DFT results

HSE06@PBE run on 4H-ZnS (P6_3mc), (10-10)-plane biaxial strain: +0.8% finished: computed Eg (direct) = 3.360 eV; vs measured: unstrained ZnS (4H, P63mc): band gap 3.85 eV
LAK run on Ca2GeO4 (P-3m1) (remark: doubtful: it includes the strain energy of another functional's geometry) finished: heat of formation = -2.63 eV per atom